At the DFT (PBEsol) level, TaRh<sub>2</sub>Ru (space group #123) shows an intrinsic resistivity at 300 K of 10.7 uOhm cm.
According to r2SCAN meta-GGA, Ti<sub>5</sub>Zn (space group #123) has an intrinsic resistivity at 300 K of 78.7 uOhm cm.
At the r2SCAN meta-GGA level, TiAl<sub>4</sub> (space group #166) shows an intrinsic resistivity at 300 K of 11.9 uOhm cm.
According to DFT (PBEsol), ScPt<sub>2</sub>Ga (space group #194) has an intrinsic resistivity at 300 K of 26.0 uOhm cm.
At the r2SCAN meta-GGA level, ordered Mg<sub>0.5</sub>Zn<sub>0.5</sub>Lu (space group #225) shows an intrinsic resistivity at 300 K of 37.4 uOhm cm.
At the DFT (PBEsol) level, TiCu2Al (space group Fm-3m) shows an intrinsic resistivity at 300 K of 16.4 uOhm cm.
At the DFT (PBEsol) level, MgCu2-type BaPt<sub>2</sub> (remark: doubtful: two programs disagree under PBEsol) shows an intrinsic resistivity at 300 K of 25.6 uOhm cm.
According to DFT (PBEsol), Ti6Ge2Si (space group P-62m) has an intrinsic resistivity at 300 K of 28.6 uOhm cm.